First-principles data

Calculations on gaseous Ru(OAc)2⁺ (cation of: bis(acetato)ruthenium) with ωB97M-V//ωB97X-D3(BJ) yield a ground-state multiplicity of 4.